DFT results

| crystal | system | method | remark | energy change per unit area [meV Å⁻²] | atom-averaged electrostatic potential shift, Bi2Se3 minus polar layer [V] |
|---|---|---|---|---|---|
| Bi2Se3 monolayer on a polar single-layer α-In2Se3 substrate | (1×1)/(1×1) heterostructure, polar layer lattice-matched by strain, upon switching its polarization from away from to toward Bi2Se3 | rev-vdW-DF2 | not checked against measurements | 1.67 | 0.979 |